Simulation summary

According to rev-vdW-DF2, Hf$_{2}$S$_{3}$Se (#156) has a theoretical density of 6.402 g/cm3, a mean nearest-neighbour distance of 2.564 angstrom, a cell length a of 3.646 angstrom, a unit cell dimension c of 11.99 angstrom and a mean distance d$_{avg}$ of the 6 nearest atoms from the Hf site of 2.576 angstrom. At the DFT-PBEsol level, cubic SrTiO$_{3}$ (#221) shows a theoretical density of 5.187 g/cm3, a mean nearest-neighbour distance of 2.105 angstrom, a cell length a of 3.887 angstrom and a mean distance d$_{avg}$ of the 6 nearest atoms from the Ti site of 1.944 angstrom. In experiments on it, the density is 5.13 g/cm³ (specific gravity) and a = 3.905 Å (cubic perovskite, bulk). According to DFT-PBEsol, Sn$_{9}$Si$_{7}$ (#6) has a theoretical density of 4.737 g/cm3, a mean nearest-neighbour distance of 2.527 angstrom, a cell length a of 7.398 angstrom, a unit-cell edge length b of 4.265 angstrom, a unit cell dimension c of 14.05 angstrom and a ∠(a, c) of the conventional cell of 90.11 deg. At the rev-vdW-DF2 level, B2NSb (P-6m2) shows a theoretical density of 3.631 g/cm3, a mean nearest-neighbour distance of 1.943 angstrom, a cell length a of 3.365 angstrom and a mean distance d$_{avg}$ of the 3 nearest atoms from the Sb site of 1.943 angstrom. According to DFT-r2SCAN, In$_{2}$Ga$_{3}$Sb$_{5}$ (#160) has a theoretical density of 5.537 g/cm3, a mean nearest-neighbour distance of 2.702 angstrom, a cell length a of 4.458 angstrom, a unit cell dimension c of 54.76 angstrom and a mean distance d$_{avg}$ of the 4 nearest atoms from the Sb site of 2.734 angstrom. According to PBE+D3(BJ), AsF$_{5}$ (#87) has a theoretical density of 3.429 g/cm3, a mean nearest-neighbour distance of 1.762 angstrom, a unit cell dimension c of 3.856 angstrom and a mean distance d$_{avg}$ of the 6 nearest atoms from the As site of 1.795 angstrom. According to PBE+D3(BJ), MgZnS$_{10}$ (#12) has a theoretical density of 2.550 g/cm3, a mean nearest-neighbour distance of 2.133 angstrom, a cell length a of 10.19 angstrom, a unit-cell edge length b of 8.100 angstrom, a unit cell dimension c of 6.727 angstrom and a ∠(a, c) of the conventional cell of 105.8 deg. According to DFT-PBE, C15 TaV$_{2}$ (+1.2% (001) biaxial strain) has a theoretical density of 10.27 g/cm3, a mean nearest-neighbour distance of 2.654 angstrom, a shortest Ta nearest-neighbour distance of 2.926 angstrom, a longest Ta–neighbour distance in the first coordination sphere of 3.098 angstrom and a relative change in the (001) interplanar spacing of -1.543 %. At the DFT-PBE level, AlGaSb$_{2}$ (#156) shows a theoretical density of 4.689 g/cm3, a mean nearest-neighbour distance of 2.692 angstrom, a cell length a of 4.390 angstrom, a unit cell dimension c of 14.44 angstrom and a mean distance d$_{avg}$ of the 4 nearest atoms from the Sb site of 2.695 angstrom. At the DFT-r2SCAN level, Sr2CrHfO6 (Fm-3m) shows a theoretical density of 6.714 g/cm3, a mean nearest-neighbour distance of 2.104 angstrom, a cell length a of 7.917 angstrom and a mean distance d$_{avg}$ of the 6 nearest atoms from the Hf site of 2.045 angstrom. At the DFT-PBEsol level, Al$_{4}$P$_{2}$AsSb (#160) shows a theoretical density of 3.303 g/cm3, a mean nearest-neighbour distance of 2.420 angstrom, a cell length a of 4.019 angstrom, a unit cell dimension c of 39.53 angstrom and a mean distance d$_{avg}$ of the 4 nearest atoms from the Al site of 2.467 angstrom. At the PBE+D3(BJ) level, InVAs$_{2}$I$_{2}$ (#8) shows a theoretical density of 5.710 g/cm3, a mean nearest-neighbour distance of 2.616 angstrom, a cell length a of 15.06 angstrom, a unit-cell edge length b of 3.793 angstrom, a unit cell dimension c of 6.165 angstrom and a ∠(a, c) of the conventional cell of 109.9 deg.